Relaxed structures from a DFT study of the reaction O-Sn(NMe2)2(OH)* + H2O → O-Sn(NMe2)(OH)2* + HNMe2 (co-reactant's ligand exchange; following O-H* + Sn(NMe2)4 → O-Sn(NMe2)3* + HNMe2 and then O-Sn(NMe2)3* + H2O → O-Sn(NMe2)2(OH)* + HNMe2; the grafted Sn is bonded to one O of the surface) on α-cristobalite SiO2(101) with 4.9 single silanols per nm²

They can include metastable forms, forms that only their symmetry keeps from distorting, and reference structures, such as a clean host or a free molecule. Many lattices were held, and may come from another functional. Learned potentials proposed many of the starting structures, and made any amorphous part.

A slab (4 C, 30 H, 2 N, 66 O, 32 Si and 1 Sn atoms), relaxed in r2SCAN+rVV10 with the first 40 atoms held:
135
Lattice="12.8567 0 0 -2.0524 12.6918 0 0 0 25" pbc="T T F"
H 7.08 2.814 6
H 3.353 5.987 6
H -0.375 9.16 6
H 8.755 12.333 6
H 1.73 0.184 6.474
H 10.859 3.357 6.474
H 7.132 6.53 6.474
H 3.405 9.703 6.474
O 5.86 1.102 7.332
O 2.133 4.275 7.332
O 11.262 7.448 7.332
O 7.535 10.621 7.332
Si 6.589 2.542 7.355
Si 2.862 5.715 7.355
Si -0.866 8.888 7.355
Si 8.264 12.061 7.355
Si 2.254 0.295 7.843
O 9.267 0.518 7.774
Si 11.383 3.467 7.843
O 5.539 3.691 7.774
Si 7.656 6.64 7.843
O 1.812 6.864 7.774
Si 3.929 9.813 7.843
O 10.941 10.037 7.774
O 0 2.816 7.898
O 9.129 5.989 7.898
O 5.402 9.162 7.898
O 1.675 12.335 7.898
Si 5.232 0.017 8.345
O 2.383 1.84 8.29
Si 1.505 3.19 8.345
O 11.512 5.013 8.29
Si 10.634 6.363 8.345
O 7.785 8.186 8.29
Si 6.907 9.536 8.345
O 4.058 11.358 8.29
O 7.806 2.577 8.414
O 4.078 5.75 8.414
O 0.351 8.923 8.414
O 9.481 12.096 8.414
Si 9.104 1.719 8.848
Si 5.382 4.893 8.842
Si 10.773 11.241 8.847
O 10.411 2.67 8.866
O 6.681 5.852 8.864
Si 1.653 8.063 8.855
O 2.951 9.024 8.866
O -0.771 12.185 8.871
O 5.22 0.623 9.847
O 1.553 3.799 9.84
O 10.702 7.021 9.814
O 6.918 10.201 9.819
O 8.885 1.142 10.339
O 5.226 4.279 10.324
O 1.496 7.451 10.345
O 10.489 10.698 10.342
O 9.365 5.25 11.185
O 5.53 8.509 11.225
Si 4.668 0.391 11.347
O 0.234 2.063 11.302
Si 0.958 3.514 11.308
Si 10.079 6.7 11.259
Si 6.313 9.925 11.288
O 1.838 11.666 11.413
O 9.008 7.846 11.631
O -0.106 4.678 11.662
O 5.3 11.095 11.733
Si 9.475 1.298 11.838
O 3.66 1.593 11.755
Si 5.797 4.519 11.819
O -0.288 10.132 11.803
Si 11.094 10.774 11.835
O 10.947 0.635 11.912
Si 2.013 7.632 11.872
O 7.264 3.88 12.028
O 5.931 6.09 12.142
O 3.498 7.036 12.096
O 9.646 2.852 12.255
Si 8.808 4.231 12.322
Si 5.047 7.428 12.333
O 2.09 9.193 12.269
O 5.889 0.447 12.4
Si 12.448 1.015 12.358
O 2.135 3.594 12.416
O 11.254 6.737 12.372
O 7.529 9.904 12.357
Si 1.183 10.528 12.365
O -1.62 12.31 12.379
Si 8.804 8.999 12.748
Si 3.491 2.807 12.82
O 4.767 3.791 12.819
Si -0.307 5.851 12.762
O 0.99 6.815 12.83
O 10.119 9.946 12.832
Si 5.13 12.264 12.849
O 8.485 0.536 12.852
O 12.512 1.727 13.821
O 8.991 4.945 13.78
O 5.272 8.028 13.824
O 1.02 11.026 13.871
H 9.886 4.901 14.148
H 6.189 8.162 14.106
O -0.678 5.186 14.204
O 8.438 8.304 14.177
H -0.375 12.508 14.205
O 3.276 2.288 14.342
H 8.717 7.386 14.288
H -0.282 4.329 14.398
O 4.929 11.736 14.353
H 0.038 1.221 14.551
H 4.281 11.021 14.658
H 2.232 1.138 14.791
H 3.993 1.757 14.8
H 2.088 8.729 14.841
O 1.8 0.277 15.055
H 5.561 0.312 15.318
H 3.661 8.214 15.451
O 4.668 0.535 15.635
C 2.794 8.844 15.668
Sn 1.568 11.527 15.707
N 3.217 10.246 15.79
H -1.418 11.026 15.987
H 2.317 8.472 16.588
H -0.934 9.464 16.685
H 5.068 9.869 16.706
C 4.132 10.399 16.924
C -0.998 10.549 16.873
H 4.379 11.451 17.084
N 0.282 11.151 17.23
H -1.707 10.7 17.697
H 3.726 9.983 17.858
H 1.048 9.455 18.316
C 0.857 10.536 18.416
H 1.794 11.027 18.692
H 0.161 10.668 19.254

A slab (4 C, 30 H, 2 N, 66 O, 32 Si and 1 Sn atoms), relaxed in r2SCAN+rVV10 with the first 40 atoms held:
135
Lattice="12.8567 0 0 -2.0524 12.6918 0 0 0 25" pbc="T T F"
H 7.08 2.814 6
H 3.353 5.987 6
H -0.375 9.16 6
H 8.755 12.333 6
H 1.73 0.184 6.474
H 10.859 3.357 6.474
H 7.132 6.53 6.474
H 3.405 9.703 6.474
O 5.86 1.102 7.332
O 2.133 4.275 7.332
O 11.262 7.448 7.332
O 7.535 10.621 7.332
Si 6.589 2.542 7.355
Si 2.862 5.715 7.355
Si -0.866 8.888 7.355
Si 8.264 12.061 7.355
Si 2.254 0.295 7.843
O 9.267 0.518 7.774
Si 11.383 3.467 7.843
O 5.539 3.691 7.774
Si 7.656 6.64 7.843
O 1.812 6.864 7.774
Si 3.929 9.813 7.843
O 10.941 10.037 7.774
O 0 2.816 7.898
O 9.129 5.989 7.898
O 5.402 9.162 7.898
O 1.675 12.335 7.898
Si 5.232 0.017 8.345
O 2.383 1.84 8.29
Si 1.505 3.19 8.345
O 11.512 5.013 8.29
Si 10.634 6.363 8.345
O 7.785 8.186 8.29
Si 6.907 9.536 8.345
O 4.058 11.358 8.29
O 7.806 2.577 8.414
O 4.078 5.75 8.414
O 0.351 8.923 8.414
O 9.481 12.096 8.414
Si 9.104 1.723 8.839
Si 10.772 11.238 8.846
O 10.411 2.672 8.866
Si 5.38 4.892 8.852
O 6.682 5.85 8.865
Si 1.649 8.065 8.856
O 2.957 9.015 8.867
O -0.773 12.185 8.871
O 5.264 0.647 9.836
O 1.577 3.788 9.846
O 10.696 7.005 9.821
O 6.917 10.15 9.842
O 8.882 1.141 10.324
O 5.207 4.307 10.346
O 10.484 10.67 10.33
O 1.442 7.496 10.356
O 0.194 2.041 11.229
O 9.306 5.244 11.173
O 1.885 11.541 11.168
Si 4.656 0.297 11.293
Si 0.966 3.466 11.302
Si 10.059 6.675 11.259
O 5.581 8.427 11.309
Si 6.337 9.859 11.32
O 9.007 7.833 11.642
O 3.596 1.441 11.725
O -0.084 4.639 11.664
O 5.312 11.027 11.749
Si 9.454 1.31 11.823
O -0.294 10.134 11.81
Si 11.086 10.769 11.824
O 10.914 0.63 11.934
Si 5.725 4.46 11.873
Si 1.955 7.639 11.886
O 3.438 7.026 12.038
O 7.218 3.866 12.061
O 9.618 2.862 12.248
Si 12.436 1.008 12.307
Si 8.763 4.231 12.322
O 5.81 6.011 12.318
Si 1.197 10.567 12.277
O -1.657 12.306 12.335
O 5.831 0.317 12.407
O 2.107 3.442 12.449
O 11.228 6.67 12.378
Si 4.967 7.387 12.395
O 2.034 9.179 12.371
O 7.542 9.875 12.399
O 8.437 0.557 12.811
Si 3.452 2.615 12.838
O 4.72 3.619 12.809
Si -0.321 5.8 12.764
O 0.955 6.789 12.838
Si 8.827 8.974 12.777
O 10.129 9.938 12.834
Si 5.137 12.225 12.824
O 1.16 11.376 13.649
O 12.563 1.781 13.744
O 8.966 4.948 13.778
O 5.024 8.03 13.89
H 9.869 4.912 14.127
O -0.676 5.11 14.2
O 8.53 8.275 14.215
H -0.329 4.217 14.322
H 8.713 7.329 14.272
H 5.898 8.21 14.257
O 3.416 2.048 14.354
O 5.049 11.744 14.361
H 12.485 1.239 14.535
H -0.149 8.437 14.686
H 4.459 11.014 14.71
H 2.782 1.396 14.777
H -1.126 9.891 14.94
H -1.389 12.097 15.033
H 4.658 1.022 15.083
H 5.894 0.006 15.188
C -0.567 9.108 15.456
H 3.266 9.405 15.543
O 5.033 0.266 15.596
Sn 1.517 11.253 15.576
O 3.334 10.362 15.652
H -1.292 8.525 16.041
C -1.129 12.464 16.031
N 2.326 0.185 16.068
H 0.291 0.641 16.277
H 1.679 7.903 16.302
N 0.447 9.665 16.343
H -1.373 11.68 16.762
C 1.191 8.606 17.003
C 2.604 0.827 17.359
H 3.655 1.108 17.428
H 2.002 1.741 17.443
H 0.504 8.007 17.618
H 1.957 9.016 17.666
H 2.35 0.185 18.216

A slab (4 C, 30 H, 2 N, 66 O, 32 Si and 1 Sn atoms), relaxed in r2SCAN+rVV10 with the first 40 atoms held:
135
Lattice="12.8567 0 0 -2.0524 12.6918 0 0 0 25" pbc="T T F"
H 7.08 2.814 6
H 3.353 5.987 6
H -0.375 9.16 6
H 8.755 12.333 6
H 1.73 0.184 6.474
H 10.859 3.357 6.474
H 7.132 6.53 6.474
H 3.405 9.703 6.474
O 5.86 1.102 7.332
O 2.133 4.275 7.332
O 11.262 7.448 7.332
O 7.535 10.621 7.332
Si 6.589 2.542 7.355
Si 2.862 5.715 7.355
Si -0.866 8.888 7.355
Si 8.264 12.061 7.355
Si 2.254 0.294 7.843
O 9.266 0.518 7.774
Si 11.383 3.467 7.843
O 5.539 3.691 7.774
Si 7.656 6.64 7.843
O 1.812 6.864 7.774
Si 3.929 9.813 7.843
O 10.942 10.037 7.774
O 0 2.816 7.898
O 9.129 5.989 7.898
O 5.402 9.162 7.898
O 1.675 12.335 7.898
Si 5.232 0.017 8.345
O 2.383 1.84 8.29
Si 1.505 3.19 8.345
O 11.512 5.013 8.29
Si 10.634 6.363 8.345
O 7.785 8.186 8.29
Si 6.907 9.536 8.345
O 4.058 11.358 8.29
O 7.806 2.577 8.414
O 4.078 5.75 8.414
O 0.351 8.923 8.414
O 9.48 12.096 8.414
Si 5.381 4.891 8.843
Si 10.772 11.237 8.845
Si 9.108 1.719 8.853
O 10.409 2.676 8.865
O 6.679 5.853 8.866
Si 1.652 8.066 8.854
O 2.955 9.021 8.868
O -0.773 12.184 8.872
O 5.254 0.667 9.821
O 1.548 3.796 9.841
O 10.707 7.014 9.817
O 6.876 10.187 9.834
O 5.208 4.276 10.324
O 10.49 10.643 10.32
O 8.938 1.141 10.35
O 1.479 7.483 10.355
O 9.305 5.277 11.174
O 1.856 11.643 11.244
Si 4.648 0.394 11.291
O 0.178 2.089 11.308
Si 0.94 3.516 11.307
Si 10.058 6.706 11.254
O 5.533 8.512 11.313
Si 6.31 9.935 11.327
O -0.096 4.713 11.648
O 9.004 7.873 11.61
O 3.607 1.568 11.682
Si 5.754 4.484 11.831
O -0.277 10.12 11.807
Si 11.102 10.767 11.807
O 5.301 11.09 11.829
Si 9.483 1.33 11.866
Si 1.979 7.669 11.884
O 7.232 3.871 12.039
O 10.945 0.675 12.055
O 3.455 7.048 12.107
O 5.872 6.055 12.178
O 9.638 2.895 12.253
Si 8.771 4.253 12.317
O 2.085 9.226 12.305
Si 1.201 10.585 12.284
O -1.606 12.307 12.269
O 5.841 0.455 12.373
Si 12.49 1.012 12.399
O 2.111 3.572 12.421
O 11.212 6.719 12.389
Si 5.005 7.4 12.363
O 7.548 9.929 12.37
Si 8.819 9.012 12.744
O 8.437 0.603 12.848
Si 3.446 2.737 12.802
O 4.732 3.722 12.813
Si -0.323 5.862 12.762
O 0.944 6.868 12.843
O 10.141 9.949 12.833
Si 5.092 12.321 12.876
O 1.143 11.251 13.727
O 8.95 4.977 13.774
O -0.146 1.61 13.888
O 5.199 7.94 13.894
H 9.84 4.91 14.149
O -0.66 5.176 14.205
H 6.115 8.059 14.188
O 8.46 8.296 14.167
O 3.229 2.144 14.289
H 8.733 7.373 14.254
H -0.249 4.32 14.377
O 4.821 11.914 14.407
H 0.513 1.122 14.451
H 4.004 1.776 14.77
H 4.612 11.01 14.801
H 0.594 8.998 15.143
H 4.232 8.997 15.055
H -1.739 11.073 15.232
H 5.492 0.102 15.335
Sn 1.1 11.969 15.518
O 4.136 9.775 15.631
O 4.686 0.487 15.749
N 1.316 0.164 15.782
H 3.186 9.863 15.899
H 10.096 12.33 15.933
C -1.78 11.845 16.007
C 0.746 9.064 16.224
H 1.296 8.167 16.536
H 2.062 1.948 16.616
N 1.533 10.252 16.558
H 0.311 1.724 16.749
H -0.236 9.042 16.72
C 1.279 1.212 16.809
H -1.716 11.363 16.994
H 1.385 0.823 17.832
C 1.734 10.393 17.998
H 2.324 11.289 18.212
H 2.297 9.529 18.373
H 0.791 10.445 18.562

A slab (4 C, 28 H, 2 N, 65 O, 32 Si and 1 Sn atoms), relaxed in r2SCAN+rVV10 with the first 40 atoms held:
132
Lattice="12.8567 0 0 -2.0524 12.6918 0 0 0 25" pbc="T T F"
H 7.08 2.814 6
H 3.353 5.987 6
H -0.375 9.16 6
H 8.755 12.333 6
H 1.73 0.184 6.474
H 10.859 3.357 6.474
H 7.132 6.53 6.474
H 3.405 9.703 6.474
O 5.86 1.102 7.332
O 2.133 4.275 7.332
O 11.262 7.448 7.332
O 7.535 10.621 7.332
Si 6.589 2.542 7.355
Si 2.862 5.715 7.355
Si -0.866 8.888 7.355
Si 8.264 12.061 7.355
Si 2.254 0.294 7.843
O 9.266 0.518 7.774
Si 11.383 3.467 7.843
O 5.539 3.691 7.774
Si 7.656 6.64 7.843
O 1.812 6.864 7.774
Si 3.929 9.813 7.843
O 10.942 10.037 7.774
O 0 2.816 7.898
O 9.129 5.989 7.898
O 5.402 9.162 7.898
O 1.675 12.335 7.898
Si 5.232 0.017 8.345
O 2.383 1.84 8.29
Si 1.505 3.19 8.345
O 11.512 5.013 8.29
Si 10.634 6.363 8.345
O 7.785 8.186 8.29
Si 6.907 9.536 8.345
O 4.058 11.358 8.29
O 7.806 2.577 8.414
O 4.078 5.75 8.414
O 0.351 8.923 8.414
O 9.48 12.096 8.414
Si 5.381 4.895 8.849
Si 10.771 11.237 8.845
Si 9.106 1.719 8.854
O 10.409 2.674 8.866
O 6.682 5.851 8.865
Si 1.651 8.065 8.855
O 2.955 9.02 8.867
O -0.774 12.184 8.871
O 5.256 0.66 9.828
O 1.542 3.788 9.844
O 10.692 7.006 9.822
O 6.925 10.185 9.826
O 5.208 4.325 10.348
O 10.479 10.648 10.319
O 8.919 1.146 10.354
O 1.467 7.489 10.355
O 9.299 5.263 11.195
O 5.523 8.478 11.227
O 1.799 11.645 11.203
Si 4.616 0.381 11.284
O 0.132 2.098 11.3
Si 0.916 3.514 11.305
Si 10.043 6.7 11.259
Si 6.3 9.898 11.281
O -0.108 4.724 11.637
O 8.983 7.865 11.613
O 3.603 1.575 11.679
O 5.273 11.07 11.697
O -0.322 10.126 11.845
Si 11.061 10.78 11.817
Si 9.441 1.317 11.88
Si 5.721 4.524 11.871
Si 1.956 7.687 11.888
O 10.905 0.675 12.074
O 7.199 3.913 12.088
O 3.435 7.082 12.112
O 9.57 2.875 12.296
O 5.827 6.085 12.277
O 2.048 9.247 12.3
Si 1.164 10.604 12.278
O -1.646 12.32 12.278
O 5.797 0.393 12.392
Si 12.453 1.028 12.405
O 2.079 3.552 12.428
Si 8.746 4.261 12.35
O 11.197 6.724 12.394
Si 4.98 7.456 12.367
O 7.488 9.895 12.382
Si 8.783 9.002 12.748
O 8.39 0.548 12.841
Si 3.422 2.731 12.81
O 4.694 3.732 12.824
Si -0.335 5.866 12.759
O 0.926 6.876 12.843
O 10.081 9.969 12.829
Si 5.065 12.245 12.793
O 1.159 11.322 13.695
O 8.955 4.993 13.799
O 5.17 8.161 13.829
O -0.179 1.643 13.882
H 9.857 4.94 14.15
O -0.675 5.165 14.194
H 6.074 8.161 14.173
O 8.452 8.288 14.176
O 3.203 2.125 14.289
H 8.703 7.358 14.252
H 4.785 10.661 14.344
O 4.811 11.624 14.282
H -0.271 4.302 14.354
H 0.457 1.134 14.469
H 3.952 1.712 14.771
H 0.648 8.96 14.943
H 10.932 11.141 15.212
Sn 0.947 11.901 15.527
H 3.295 12.656 15.486
N 1.198 0.195 15.754
O 4.546 0.405 15.82
H 9.963 12.425 15.94
C 0.612 8.968 16.035
C 10.93 11.909 15.993
H 1.189 8.101 16.385
H -0.434 8.823 16.352
H 2.011 1.949 16.592
N 1.21 10.187 16.563
C 1.209 1.236 16.791
H 0.255 1.777 16.752
H 10.999 11.415 16.974
H 1.32 0.833 17.809
C 1.159 10.255 18.013
H 1.73 9.42 18.439
H 0.136 10.192 18.421
H 1.618 11.181 18.373

A slab (2 C, 23 H, 1 N, 66 O, 32 Si and 1 Sn atoms), relaxed in r2SCAN+rVV10 with the first 40 atoms held:
125
Lattice="12.8567 0 0 -2.0524 12.6918 0 0 0 25" pbc="T T F"
H 7.08 2.814 6
H 3.353 5.987 6
H -0.375 9.16 6
H 8.755 12.333 6
H 1.73 0.184 6.474
H 10.859 3.357 6.474
H 7.132 6.53 6.474
H 3.405 9.703 6.474
O 5.86 1.102 7.332
O 2.133 4.275 7.332
O 11.262 7.448 7.332
O 7.535 10.621 7.332
Si 6.589 2.542 7.355
Si 2.862 5.715 7.355
Si -0.866 8.888 7.355
Si 8.264 12.061 7.355
Si 2.254 0.295 7.843
O 9.267 0.518 7.774
Si 11.383 3.467 7.843
O 5.539 3.691 7.774
Si 7.656 6.64 7.843
O 1.812 6.864 7.774
Si 3.929 9.813 7.843
O 10.941 10.037 7.774
O 0 2.816 7.898
O 9.129 5.989 7.898
O 5.402 9.162 7.898
O 1.675 12.335 7.898
Si 5.232 0.017 8.345
O 2.383 1.84 8.29
Si 1.505 3.19 8.345
O 11.512 5.013 8.29
Si 10.634 6.363 8.345
O 7.785 8.186 8.29
Si 6.907 9.536 8.345
O 4.058 11.358 8.29
O 7.806 2.577 8.414
O 4.078 5.75 8.414
O 0.351 8.923 8.414
O 9.481 12.096 8.414
Si 9.11 1.722 8.849
Si 10.775 11.236 8.848
O 10.409 2.679 8.865
Si 5.379 4.893 8.855
O 6.681 5.85 8.865
Si 1.648 8.065 8.851
O 2.955 9.017 8.867
O -0.773 12.186 8.868
O 5.243 0.647 9.833
O 1.543 3.828 9.825
O 10.677 7.015 9.817
O 6.916 10.158 9.838
O 1.434 7.48 10.342
O 10.512 10.65 10.327
O 8.955 1.143 10.35
O 5.202 4.326 10.359
O 0.169 2.097 11.235
O 9.231 5.315 11.19
Si 4.603 0.38 11.292
Si 0.907 3.54 11.276
Si 10.011 6.733 11.251
O 5.504 8.494 11.299
Si 6.296 9.906 11.304
O 1.811 11.633 11.262
O -0.149 4.714 11.624
O 8.977 7.92 11.604
O 3.583 1.571 11.67
O 5.29 11.113 11.684
Si 11.086 10.797 11.831
Si 9.475 1.363 11.87
Si 5.695 4.508 11.893
Si 1.934 7.653 11.871
O -0.303 10.137 11.894
O 10.938 0.739 12.123
O 7.178 3.906 12.112
O 3.41 7.025 12.052
O -1.617 12.349 12.25
O 9.577 2.927 12.254
Si 8.722 4.293 12.348
O 5.8 6.07 12.307
O 2.069 9.205 12.296
Si 1.195 10.573 12.335
O 5.801 0.428 12.388
Si 12.501 1.059 12.372
O 2.066 3.581 12.4
O 11.169 6.733 12.379
Si 4.931 7.429 12.383
O 7.476 9.926 12.412
Si -0.375 5.86 12.747
O 8.423 0.588 12.822
Si 3.379 2.719 12.807
O 4.67 3.698 12.841
O 0.903 6.847 12.826
Si 8.787 9.039 12.761
O 10.076 10.015 12.83
Si 5.088 12.306 12.754
O -0.11 1.722 13.84
O 8.946 5.006 13.8
O 1.212 11.232 13.785
O 5.011 8.096 13.874
H 9.849 4.953 14.148
H 0.805 1.696 14.165
O -0.744 5.17 14.177
O 8.468 8.319 14.185
O 3.03 2.089 14.252
H 8.753 7.402 14.283
H 5.875 8.068 14.306
O 4.778 11.74 14.257
H -0.325 4.326 14.382
H 3.684 1.528 14.734
H 5.42 11.173 14.695
H 3.614 9.368 15.038
H 5.616 0.462 15.297
O 4.713 0.434 15.641
Sn 2.038 11.246 15.572
O 3.268 9.758 15.855
H -1.109 12.127 16.157
H -0.763 9.62 16.414
H 2.204 0.513 16.813
N 0.622 11.159 16.987
C -0.352 12.244 16.95
H 0.749 9.067 17.18
C -0.006 9.857 17.18
H -0.882 12.283 17.91
H -0.508 9.842 18.156

A slab (2 C, 23 H, 1 N, 66 O, 32 Si and 1 Sn atoms), relaxed in r2SCAN+rVV10 with the first 40 atoms held:
125
Lattice="12.8567 0 0 -2.0524 12.6918 0 0 0 25" pbc="T T F"
H 7.08 2.814 6
H 3.353 5.987 6
H -0.375 9.16 6
H 8.755 12.333 6
H 1.73 0.184 6.474
H 10.859 3.357 6.474
H 7.132 6.53 6.474
H 3.405 9.703 6.474
O 5.86 1.102 7.332
O 2.133 4.275 7.332
O 11.262 7.448 7.332
O 7.535 10.621 7.332
Si 6.589 2.542 7.355
Si 2.862 5.715 7.355
Si -0.866 8.888 7.355
Si 8.264 12.061 7.355
Si 2.254 0.295 7.843
O 9.267 0.518 7.774
Si 11.383 3.467 7.843
O 5.539 3.691 7.774
Si 7.656 6.64 7.843
O 1.812 6.864 7.774
Si 3.929 9.813 7.843
O 10.941 10.037 7.774
O 0 2.816 7.898
O 9.129 5.989 7.898
O 5.402 9.162 7.898
O 1.675 12.335 7.898
Si 5.232 0.017 8.345
O 2.383 1.84 8.29
Si 1.505 3.19 8.345
O 11.512 5.013 8.29
Si 10.634 6.363 8.345
O 7.785 8.186 8.29
Si 6.907 9.536 8.345
O 4.058 11.358 8.29
O 7.806 2.577 8.414
O 4.078 5.75 8.414
O 0.351 8.923 8.414
O 9.481 12.096 8.414
Si 9.111 1.722 8.847
Si 1.647 8.065 8.85
Si 10.772 11.237 8.845
O 10.409 2.681 8.863
Si 5.379 4.891 8.854
O 6.68 5.849 8.866
O 2.956 9.015 8.87
O -0.772 12.182 8.87
O 5.271 0.641 9.836
O 1.556 3.822 9.828
O 10.697 7.014 9.816
O 6.891 10.151 9.846
O 8.967 1.144 10.346
O 1.422 7.486 10.342
O 10.48 10.652 10.321
O 5.196 4.312 10.352
O 0.208 2.053 11.218
O 9.255 5.297 11.166
Si 10.039 6.71 11.249
O 1.869 11.576 11.212
Si 4.655 0.33 11.297
Si 0.938 3.498 11.278
Si 6.329 9.896 11.339
O 5.557 8.468 11.355
O -0.123 4.661 11.649
O 9.005 7.888 11.615
O 3.605 1.495 11.688
O -0.29 10.112 11.786
Si 11.095 10.772 11.809
O 5.321 11.073 11.79
Si 9.492 1.365 11.863
Si 5.709 4.467 11.882
Si 1.939 7.627 11.866
O 3.42 7.005 12.008
O 10.954 0.727 12.105
O 7.201 3.878 12.069
O 9.621 2.931 12.243
Si 8.739 4.278 12.321
O 5.799 6.025 12.315
O 2.056 9.173 12.336
Si 1.19 10.548 12.267
O -1.605 12.316 12.259
O 5.821 0.358 12.415
Si 12.516 1.031 12.36
O 2.103 3.525 12.397
O 11.2 6.691 12.376
Si 4.937 7.386 12.388
O 7.547 9.914 12.402
O 8.428 0.633 12.816
Si 3.412 2.657 12.806
O 4.705 3.634 12.833
Si -0.351 5.817 12.757
O 0.928 6.808 12.832
Si 8.832 9.009 12.772
O 10.139 9.965 12.837
Si 5.139 12.292 12.85
O 1.126 11.257 13.701
O -0.094 1.708 13.823
O 8.932 5.008 13.773
O 4.932 7.996 13.905
H 0.824 1.7 14.137
H 9.821 4.938 14.15
O -0.707 5.14 14.197
H 8.718 7.339 14.242
O 8.532 8.286 14.197
O 3.054 2.047 14.261
H 5.789 8.155 14.32
H -0.346 4.262 14.365
O 5.035 11.845 14.395
H 3.67 1.451 14.738
H 4.619 11.007 14.705
H 3.568 9.157 14.908
H 5.549 0.214 15.421
H -1.19 9.999 15.442
O 3.549 9.954 15.464
Sn 1.908 11.059 15.482
O 4.628 0.199 15.738
H -0.979 11.717 15.836
C -0.887 10.702 16.232
H 0.354 8.322 16.572
N 0.465 10.465 16.745
H -1.596 10.603 17.062
C 0.614 9.115 17.29
H 1.638 8.951 17.635
H -0.053 9.013 18.154

A slab (2 C, 23 H, 1 N, 66 O, 32 Si and 1 Sn atoms), relaxed in r2SCAN+rVV10 with the first 40 atoms held:
125
Lattice="12.8567 0 0 -2.0524 12.6918 0 0 0 25" pbc="T T F"
H 7.08 2.814 6
H 3.353 5.987 6
H -0.375 9.16 6
H 8.755 12.333 6
H 1.73 0.184 6.474
H 10.859 3.357 6.474
H 7.132 6.53 6.474
H 3.405 9.703 6.474
O 5.86 1.102 7.332
O 2.133 4.275 7.332
O 11.262 7.448 7.332
O 7.535 10.621 7.332
Si 6.589 2.542 7.355
Si 2.862 5.715 7.355
Si -0.866 8.888 7.355
Si 8.264 12.061 7.355
Si 2.254 0.295 7.843
O 9.267 0.518 7.774
Si 11.383 3.467 7.843
O 5.539 3.691 7.774
Si 7.656 6.64 7.843
O 1.812 6.864 7.774
Si 3.929 9.813 7.843
O 10.941 10.037 7.774
O 0 2.816 7.898
O 9.129 5.989 7.898
O 5.402 9.162 7.898
O 1.675 12.335 7.898
Si 5.232 0.017 8.345
O 2.383 1.84 8.29
Si 1.505 3.19 8.345
O 11.512 5.013 8.29
Si 10.634 6.363 8.345
O 7.785 8.186 8.29
Si 6.907 9.536 8.345
O 4.058 11.358 8.29
O 7.806 2.577 8.414
O 4.078 5.75 8.414
O 0.351 8.923 8.414
O 9.481 12.096 8.414
Si 9.111 1.722 8.847
Si 1.647 8.065 8.85
Si 10.771 11.236 8.845
O 10.409 2.681 8.863
Si 5.379 4.892 8.854
O 6.68 5.85 8.865
O 2.955 9.016 8.87
O -0.772 12.182 8.87
O 5.264 0.628 9.843
O 1.556 3.822 9.828
O 10.695 7.018 9.814
O 6.897 10.154 9.844
O 8.966 1.144 10.346
O 1.421 7.486 10.342
O 10.476 10.649 10.318
O 5.201 4.317 10.355
O 0.208 2.056 11.221
O 9.256 5.302 11.166
Si 10.037 6.717 11.247
Si 4.654 0.338 11.311
Si 0.935 3.503 11.278
O 5.55 8.479 11.347
Si 6.328 9.902 11.334
O 1.858 11.59 11.266
O -0.129 4.665 11.644
O 9.003 7.894 11.613
O 3.616 1.516 11.692
O -0.296 10.102 11.78
Si 11.092 10.77 11.805
O 5.323 11.087 11.772
Si 9.494 1.367 11.862
Si 5.715 4.486 11.883
Si 1.94 7.624 11.866
O 3.422 7.004 12.002
O 10.955 0.727 12.102
O 7.203 3.889 12.078
O 9.623 2.934 12.238
O -1.601 12.315 12.249
Si 8.744 4.283 12.324
O 5.808 6.044 12.311
O 2.055 9.17 12.338
Si 1.175 10.535 12.291
O 5.825 0.365 12.426
Si 12.518 1.028 12.358
O 2.098 3.534 12.399
O 11.2 6.701 12.372
Si 4.935 7.399 12.387
O 7.541 9.917 12.403
O 8.432 0.637 12.819
Si 3.416 2.681 12.807
O 4.705 3.662 12.836
Si -0.355 5.821 12.753
O 0.931 6.802 12.83
Si 8.828 9.013 12.772
O 10.133 9.971 12.838
Si 5.146 12.294 12.844
O 1.057 11.195 13.745
O -0.095 1.696 13.826
O 8.945 5.01 13.775
O 4.918 8.018 13.897
H 0.823 1.686 14.141
H 9.841 4.952 14.14
O -0.725 5.144 14.189
H 8.71 7.34 14.239
O 8.532 8.289 14.196
O 3.076 2.07 14.266
H 5.769 8.192 14.318
H -0.345 4.277 14.374
O 5.054 11.827 14.384
H 4.582 11.016 14.688
H 3.741 1.534 14.751
H 3.384 9.232 14.939
H 5.649 0.28 15.352
H -0.817 9.909 15.431
O 3.443 10.042 15.469
Sn 1.87 11.236 15.513
O 4.735 0.333 15.686
H -1.426 11.485 15.973
C -0.889 10.579 16.291
N 0.433 10.855 16.854
H -1.494 10.078 17.056
H 1.935 0.017 17.79
C 0.372 11.748 18.009
H 1.374 11.954 18.393
H -0.198 11.254 18.806
